Ba2PtGa (R3m), (11-20) surface, 6.7 Å film
functional: MVS
computed bandgap energy: 0.00 eV